Computed values

Q: What does PBEsol on HSE06 geometries give for Cr substituting for Al (Cr_Al) in aluminium nitride (AlN) (charge -2, spin 5/2, about C3v symmetry, nucleus: Al with 4 N at 1.81 to 1.92 Å, 3.09 Å from the atom with the most spin, mean of 6 alike)?
A: The quadrupole coupling eQVzz/h of ²⁷Al is -6.86 MHz and the net spin on the atom (in its Voronoi cell) is 0.040 electrons.

Task: estimate the HSE06 result for the Zn-Mg pair (Zn_Al–Mg_Al) in α-aluminum(III) oxide (charge 0, spin 1, about C1 symmetry, nucleus: Al with 6 O at 1.83 to 2.01 Å, 1.84 Å from the atom with the most spin).
Answer: quadrupole coupling eQVzz/h of ²⁷Al 2.78 MHz, field-gradient asymmetry η 0.74, net spin on the atom (in its Voronoi cell) -0.007 electrons, net s spin on the atom (in its PAW sphere) -0.003 electrons, net p spin on the atom (in its PAW sphere) -0.005 electrons and net d spin on the atom (in its PAW sphere) -0.001 electrons